Computed values

formula; space group; method; result
hexagonal Sc3IrAl3Si2; P-62m; DFT-r2SCAN; E_surf for the lowest-energy termination of the most easily formed face 1.48 J/m2
tetragonal SrMg9Pt2; I4_1/amd; DFT-PBEsol; E_surf for the lowest-energy termination of the most easily formed face 0.69 J/m2
trigonal UZr2N3; P-3m1; DFT-r2SCAN; "E_surf for the lowest-energy termination of the most easily formed face 1.58 J/m2; work function Φ for the most stable facet and termination 2.25 eV"
orthorhombic BaIn2; Imma; DFT-r2SCAN; "E_surf for the lowest-energy termination of the most easily formed face 0.47 J/m2; work function Φ for the most stable facet and termination 2.73 eV"
cubic Ti3NbN4; Pm-3m; DFT-r2SCAN; "E_surf for the lowest-energy termination of the most easily formed face 1.43 J/m2; work function Φ for the most stable facet and termination 2.75 eV"
tetragonal LaMnSi; P4/nmm; DFT-r2SCAN; "E_surf for the lowest-energy termination of the most easily formed face 0.62 J/m2; work function Φ for the most stable facet and termination 2.40 eV"
cubic PdAuIn2; Fm-3m; DFT-r2SCAN; "E_surf for the lowest-energy termination of the most easily formed face 0.56 J/m2; work function Φ for the most stable facet and termination 4.41 eV"
monoclinic ScRuGa2; P2_1/m; DFT-r2SCAN; "E_surf for the lowest-energy termination of the most easily formed face 1.20 J/m2; work function Φ for the most stable facet and termination 3.56 eV"
tetragonal U2AlC2; I4/mmm; r2SCAN+rVV10; "E_surf for the lowest-energy termination of the most easily formed face 1.51 J/m2; work function Φ for the most stable facet and termination 2.81 eV"
cubic Zr3Ga; Pm-3m; DFT-r2SCAN; "E_surf for the lowest-energy termination of the most easily formed face 1.65 J/m2; work function Φ for the most stable facet and termination 3.68 eV"
tetragonal Ti4MnBi2; I4/mcm; DFT-r2SCAN; "E_surf for the lowest-energy termination of the most easily formed face 0.54 J/m2; work function Φ for the most stable facet and termination 4.57 eV"
gallium antimonide; -; r2SCAN+rVV10; E_surf for the lowest-energy termination of the most easily formed face 0.69 J/m2
C15 Laves phase BaPt2; -; r2SCAN+rVV10; "E_surf for the lowest-energy termination of the most easily formed face 1.00 J/m2; work function Φ for the most stable facet and termination 2.05 eV"
Sc3RhC4; C2/m; DFT-r2SCAN; "E_surf for the lowest-energy termination of the most easily formed face 1.56 J/m2; work function Φ for the most stable facet and termination 3.54 eV"
orthorhombic SrCe2Cu4Ge4; Immm; r2SCAN+rVV10; E_surf for the lowest-energy termination of the most easily formed face 1.15 J/m2
orthorhombic Sc5Rh2In4; Pbam; DFT-r2SCAN; "E_surf for the lowest-energy termination of the most easily formed face 0.89 J/m2; work function Φ for the most stable facet and termination 4.41 eV"